Simulation summary

Crystal & Space group & System & Theory & Remark & Result \\
\hline
baddeleyite-type hafnium dioxide & - & Zr-Ti pair (Zr_Hf–Ti_Hf), charge -2, spin 1, about C1 symmetry, nucleus: O with 3 Hf at 2.09 to 2.21 Å and 1 Ti at 2.26 Å, 2.26 Å from the atom with the most spin & DD-PBE0 on HSE06 geometries & - & isotropic hyperfine parameter a for ¹⁷O 1.22 MHz; ¹⁷O dipolar hyperfine coupling T (A∥ = a_iso + 2T) -1.27 MHz; electric quadrupole interaction constant eQV_zz/h of O-17 0.38 MHz; Voronoi atomic spin population ρ 0.039 electrons \\
sapphire (aluminium oxide) & - & Mg-F pair (Mg_Al–F_O), charge -1, spin 1/2, about C1 symmetry, nucleus: O with 4 Al at 1.86 to 1.99 Å, 1.9 Å from the atom with the most spin & DD-PBE0 on HSE06 geometries & this charge is never the stable one & isotropic hyperfine parameter a for ¹⁷O -62.8 MHz; ¹⁷O dipolar hyperfine coupling T (A∥ = a_iso + 2T) -3.24 MHz; electric quadrupole interaction constant eQV_zz/h of O-17 2.41 MHz; Voronoi atomic spin population ρ 0.029 electrons \\
monoclinic ZrO2 & P21/c & Hf on Zr's site next to Ta on Zr's site, charge 0, spin 1/2, about C1 symmetry, nucleus: O with 1 Ta at 2.04 Å and 2 Zr at 2.05 to 2.18 Å, 2.04 Å from the atom with the most spin & r²SCAN on HSE06 geometries & in a test radical the isotropic part was over 25% off the all-electron value & isotropic hyperfine parameter a for ¹⁷O 0.66 MHz; ¹⁷O dipolar hyperfine coupling T (A∥ = a_iso + 2T) -2.03 MHz \\
hafnium zirconate & Pc & vacancy-Mg pair (Vac_O–Mg_Hf), polar orthorhombic phase, Hf and Zr in alternate (001) planes, charge -1, spin 1/2, on the O site with 2 Hf and 1 Zr at a mean 2.11 Å, about C1 symmetry, nucleus: O with 2 Hf at 2.09 to 2.33 Å and 2 Zr at 2.16 to 2.23 Å, 2.23 Å from the atom with the most spin & DD-PBE0 on HSE06 geometries & - & isotropic hyperfine parameter a for ¹⁷O -13.4 MHz; ¹⁷O dipolar hyperfine coupling T (A∥ = a_iso + 2T) -4.28 MHz; electric quadrupole interaction constant eQV_zz/h of O-17 -1.06 MHz; Voronoi atomic spin population ρ 0.071 electrons \\